DFT results

With PBE0@PBE, we obtain for trigonal ordered GaSe0.25S0.75 [P3m1, No. 156] a theoretical smallest direct gap of 2.863 eV.

Calculations on Ge2SiN4 [Cc] (+3.38% shear strain between [010] and [001]) with HSE06@PBE yield a theoretical smallest direct gap of 4.212 eV.